Simulation summary

Within r²SCAN, Mg on Al's site next to Ti on Al's site in wurtzite AlN (P63mc) (in its lowest form at each charge) (remark: not checked against measurements) is found to have a relaxation volume for q = -1, EF at the VBM of 9.4 Å3, a relaxation volume (charge state -1, electron reservoir at the CBM) of 2.7 Å3, a ∂E^f/∂ε_biax, (001) plane, tensile ε > 0, q = -1, EF = VBM of -368 meV/%, a lowest slope of formation energy vs. tensile strain among defect orientations, uniaxial stress along [100], charge -1, Fermi level at the valence band maximum of -134 meV/% and a formation energy change per unit tensile strain under [100] uniaxial stress, highest value over orientations, q = -1, EF at the valence band maximum of -126 meV/%.